Calculated properties

compound & symmetry & theory & calculated Eg^dir [eV] \\
\hline
rhombohedral CdSn3Se4 & No. 166 & HISS & 0.265 \\